Computed values

CeMn4Al8 [I4/mmm]
functional: r2SCAN meta-GGA
ρλ figure of merit along the worst transport axis: 36.0 ×10⁻¹⁶ Ω m²

Mg$_2$Zr$_3$TiC$_2$ [P3m1]
functional: r2SCAN meta-GGA
ρλ figure of merit along the worst transport axis: 41.3 ×10⁻¹⁶ Ω m²
spin polarization P of the electric current: 20 %

Y$_3$RhIn$_5$ [P$\bar{6}$2m]
functional: r2SCAN meta-GGA
ρλ figure of merit along the worst transport axis: 30.3 ×10⁻¹⁶ Ω m²

Bi$_4$InTe$_7$ [P$\bar{3}$m1]
functional: r²SCAN+rVV10
ρλ figure of merit along the worst transport axis: 166 ×10⁻¹⁶ Ω m²

La$_2$PdZn$_3$Al$_4$ [P$\bar{4}$m2]
functional: r2SCAN meta-GGA
ρλ figure of merit along the worst transport axis: 19.7 ×10⁻¹⁶ Ω m²

Y$_2$Si$_3$ [Imm2]
functional: r2SCAN meta-GGA
ρλ figure of merit along the worst transport axis: 64.3 ×10⁻¹⁶ Ω m²

Y$_4$Pt$_2$O [P2$_1$/m]
functional: r2SCAN meta-GGA
ρλ figure of merit along the worst transport axis: 40.5 ×10⁻¹⁶ Ω m²

Ni5SnSi [P4/mmm]
functional: r2SCAN meta-GGA
ρλ figure of merit along the worst transport axis: 33.9 ×10⁻¹⁶ Ω m²

LaNiCu [C2/m]
functional: r2SCAN meta-GGA
ρλ figure of merit along the worst transport axis: 17.7 ×10⁻¹⁶ Ω m²

Rh$_5$IrPd$_2$ [I4/mmm]
functional: r2SCAN meta-GGA
ρλ figure of merit along the worst transport axis: 6.46 ×10⁻¹⁶ Ω m²

K7N12Cl [R-3]
functional: r2SCAN meta-GGA
ρλ figure of merit along the worst transport axis: 107 ×10⁻¹⁶ Ω m²
spin polarization P of the electric current: 100 %

Sr$_3$Au$_3$Zn$_8$ [C2/m]
functional: r2SCAN meta-GGA
ρλ figure of merit along the worst transport axis: 22.1 ×10⁻¹⁶ Ω m²

Hf$_2$NbZn$_3$ [P4/mmm]
functional: r2SCAN meta-GGA
ρλ figure of merit along the worst transport axis: 55.2 ×10⁻¹⁶ Ω m²

La$_2$PdPt$_4$Al$_3$ [P$\bar{4}$m2]
functional: r2SCAN meta-GGA
ρλ figure of merit along the worst transport axis: 32.0 ×10⁻¹⁶ Ω m²

Ba$_4$In$_3$Ge [Pmm2]
functional: r2SCAN meta-GGA
ρλ figure of merit along the worst transport axis: 610 ×10⁻¹⁶ Ω m²

PdPt4Te8 [R-3m]
functional: r²SCAN+rVV10
ρλ figure of merit along the worst transport axis: 29.1 ×10⁻¹⁶ Ω m²